Computed values

Calculations on the adsorbed product of the step O-H* + MoOCl4 → O-MoOCl3* + HCl on α-cristobalite SiO2(101) surface with 4.9 single silanol groups per nm² (surface coverage 0.61 nm⁻²) with r²SCAN on r²SCAN+rVV10 geometries (remark: the product may have lower forms) yield a change in the vacuum energy level from the adsorbate-free to the adsorbate-covered surface of -0.01 eV.